First-principles data

WMoSe2Te2, sheet | RPBE (remark: doubtful) | vacuum work function: 4.15 eV
In6SSe2Te6, atomically thin sheet | r2SCAN (remark: doubtful) | vacuum work function: 5.46 eV
ordered VS1.5Se0.5, atomically thin sheet | PBEsol (remark: doubtful) | vacuum work function: 5.70 eV
vanadium tin selenide (VSnSe4), atomically thin sheet, -2% in-plane uniaxial strain perpendicular to the shortest lattice vector | r2SCAN | vacuum work function: 5.67 eV
PtMoSeTe3, atomically thin sheet | r²SCAN+rVV10 (remark: doubtful) | vacuum work function: 4.37 eV
iron iodide (FeI2), atomically thin sheet | WC | vacuum work function: 4.92 eV
zirconium telluride (ZrTe2), atomically thin sheet, at the lattice parameters of TiTe2 | revPBE | vacuum work function: 4.36 eV
ordered ReS0.5Se1.5, atomically thin sheet, at the lattice parameters of W2SSe3 | r2SCAN (remark: doubtful) | vacuum work function: 4.43 eV
MoReS4, sheet | RPBE | vacuum work function: 4.40 eV
NbTeSe, atomically thin sheet | PBEsol | vacuum work function: 5.13 eV
molybdenum tin sulfide (MoSnS4), atomically thin sheet | PBE | vacuum work function: 5.76 eV
Mn2VSbS5, atomically thin sheet | PBE (remark: doubtful) | vacuum work function: 5.34 eV
NbSSe, atomically thin sheet | r2SCAN (remark: doubtful) | vacuum work function: 5.80 eV
CuC2N2S2, atomically thin sheet | AM05 | vacuum work function: 5.72 eV
niobium oxide (NbO2), atomically thin sheet, uniaxial Δa/a_0 = +1.6% at fixed transverse dimensions, with a the shortest lattice vector | r2SCAN (remark: doubtful: the cells may differ in a second way, such as a distortion that only some of them made, so their differences needn't come from the stated change) | vacuum work function: 7.12 eV
Mg2FeO6, sheet | vdW-DF-cx (remark: doubtful: the run may have ended in a false, metastable or unconverged electronic or spin state) | vacuum work function: 8.15 eV
TiReS4, sheet | PBEsol | vacuum work function: 5.83 eV
GeSc2Te4, atomically thin sheet | PBEsol (remark: doubtful: the k-mesh, or the interpolation on it, may be too coarse) | vacuum work function: 5.07 eV
GeSe2, atomically thin sheet | PW91 | vacuum work function: 5.67 eV
PdPtAsI, atomically thin sheet, biaxial strain ε_∥ = +1% | SCAN (remark: doubtful) | vacuum work function: 4.98 eV
WSeTe, atomically thin sheet, at the lattice parameters of ZrSeTe | r²SCAN+SOC (remark: doubtful) | vacuum work function: 5.21 eV
vanadium molybdenum oxide (VMoO5), atomically thin sheet | PBEsol | vacuum work function: 5.44 eV
WNI, atomically thin sheet, at the lattice parameters of WNBr | LDA (remark: doubtful) | vacuum work function: 5.22 eV
TaS2, sheet | RPBE | vacuum work function: 5.84 eV